Computed values

alpha-quartz SiO2 (P3221), Mg on Si's site next to interstitial Li, net spin 2 μB at charge +1 and 1 μB at charge 0 by hybrid DFT (HSE06) (remark: the spin is unsure) → ΔQ (+1/0) 2.08 amu^½ Å, max. atomic displacement, +1/0 0.17 Å
Ir(111) (clean), band of the antisymmetric deformation of CH3 bonded to N (the lower in wavenumber of 2 such; one mode per cell) at the reacting site before the step NMe2* + H* → HNMe2 (earlier: HNMe2 dissociates at a bond to H), 1.0 nm² cell by rev-vdW-DF2 (remark: such values missed their lab check in r2SCAN+rVV10) → harmonic normal-mode frequency 1344 cm-1
HfO<sub>2</sub> (Pca2<sub>1</sub>), Mg-Mg pair (MgHf–MgHf), charge -1, spin 1/2, about C1 symmetry, nucleus: Mg with 7 O at 1.95 to 2.35 Å, part of the defect, 2.06 Å from the atom with the most spin by hybrid DFT (HSE06) (remark: this charge is never the stable one; the electron may be partly the host's own; the isotropic part lacks core polarization) → ²⁵Mg principal hyperfine coupling constant of smallest magnitude 0.41 MHz, ²⁵Mg principal hyperfine coupling constant of intermediate magnitude 1.24 MHz, ²⁵Mg principal hyperfine coupling constant of largest magnitude 1.35 MHz
amorphous 3:2:1 indium-gallium-zinc oxide, O atom (of a hydroxyl; neighbours Zn at 2.03 Å (which has 4 O), In at 2.23 Å (5 O), In at 2.24 Å (6 O); H at 0.969 Å; 0.97 Å from the defect) at interstitial H (charge +1; as a hydroxyl; nearest metals Zn at 2.3 Å, In at 2.4 Å, In at 2.6 Å, In at 2.7 Å and In at 3.5 Å) by LAK with a full core hole on r²SCAN geometries (remark: such values missed their lab check; a learned potential made the glass) → defect-induced shift of the same atom's O K-edge onset 2.27 eV, E<sub>centroid</sub>(with defect) − E<sub>centroid</sub>(without defect) for the same atom's O K-edge absorption 0.84 eV
near-interface O vacancy in GeO<sub>2</sub>/Ge(001), 1.9 Å into the amorphous GeO2 from interface 1, total charge +1, reaction: Ge-H-Ge → Ge-Ge + H on a nearby anion by r²SCAN + harmonic transition-state theory (remark: one path at one site in one model; the products have a lower arrangement; only H's modes are counted; no tunnelling; not checked against measurements) → factor by which the reverse reaction is faster with hydrogen than with deuterium at 125 °C 4.8, factor by which the reverse reaction is faster with hydrogen than with deuterium at 400 °C 2.6
Si, Ni-Zn pair (Ni<sub>i</sub>–Zn<sub>Si</sub>), charge 0, spin 1, about C3v symmetry, nucleus: Zn with 4 Si at 2.26 to 2.52 Å and 1 Ni at 2.30 Å, part of the defect, 2.3 Å from the atom with the most spin by r²SCAN on HSE06 geometries (remark: the ground state is unsure; the isotropic part lacks core polarization) → ⁶⁷Zn isotropic hyperfine interaction A<sub>iso</sub> -4.16 MHz, b(⁶⁷Zn) (hyperfine convention A∥ = a + 2b) -3.61 MHz
N on O's site near the interface of amorphous SiO2 on amorphous InGaZnO4, 5.5 Å into the amorphous SiO2 from interface 1, at a site bonded to 2 Si by TASK (remark: one site in one model; one charge is only metastable; includes a wider rearrangement of the stack; not converged with the cell's size; an unsure charge correction; the same calculation in HSE06 missed its lab check) → E<sub>t</sub> − E<sub>v</sub> (+5/+4), a-InGaZnO<sub>4</sub> -0.29 eV, E<sub>t</sub> − E<sub>v</sub> (+5/+3), a-InGaZnO<sub>4</sub> -0.53 eV, E<sub>t</sub> − E<sub>v</sub> (+4/+3), a-InGaZnO<sub>4</sub> -0.77 eV
gas-phase reaction SiH2I2 + CH3SH → SiH2ISCH3 + HI by ωB97M-V//ωB97X-D3(BJ) → Eckart tunneling coefficient of the highest-lying transition state at 100 °C 1, Eckart tunneling coefficient of the highest-lying transition state at 200 °C 1, Eckart tunneling coefficient of the highest-lying transition state at 300 °C 1, Eckart tunneling coefficient of the highest-lying transition state at 400 °C 1
unmodified (001) face of monoclinic-phase ZrO<sub>2</sub>, etch step PF3(g) → F (on 2 Zr) + PF2 (on 1 O and 1 Zr), with the surface's Zr-O parted (PF3 breaking its P-F bond), 1.07 nm² cell by transition-state theory on rev-vdW-DF2//r²SCAN+rVV10 (remark: not checked against measurements; the surface is metastable, as it has a lower form) → log10 of the reaction rate per free site (s⁻¹) from the gas at 1 Torr and 600 °C 3.8, log10 k<sub>ads</sub>→TS (s⁻¹) at 25 °C, adsorbed state as reactant 11.0, log10 k<sub>ads</sub>→TS (s⁻¹) at 250 °C, adsorbed state as reactant 11.5, log10 k<sub>ads</sub>→TS (s⁻¹) at 600 °C, adsorbed state as reactant 11.8
SiH<sub>3</sub>Cl on Si-terminated tetragonal WSi<sub>2</sub>(112) with 9.6 preadsorbed Si atoms/nm², 1.24 nm² cell by rev-vdW-DF2 (remark: this method missed its lab check on clean surfaces) → adsorption energy ΔE<sub>ads</sub> (exothermic negative) -0.57 eV, change in adsorption energy relative to the clean surface (positive = weaker binding) -0.24 eV
dissociation of H from adsorbed AlH<sub>3</sub>(N(CH<sub>3</sub>)<sub>3</sub>), leaving AlH<sub>2</sub>(N(CH<sub>3</sub>)<sub>3</sub>)* with H* also adsorbed, on the Al-terminated (100) facet of NiAl by harmonic transition-state theory on RPBE//rev-vdW-DF2 → log10 k<sub>f</sub>(200 °C) in s⁻¹ 8.5, log10 k<sub>f</sub>(300 °C) in s⁻¹ 9.4, log10 k<sub>f</sub>(400 °C) in s⁻¹ 10.0, log10(k<sub>rev</sub>/s⁻¹) at 300 °C, per site at unit coverages 8.7, log10 of the fraction of gas-phase collisions with the surface that lead to reaction at 300 °C 0.0
V (Im-3m) by RPBE → length of lattice vector a 3.020 Å [expt.: a = 3.02 Å (cubic)]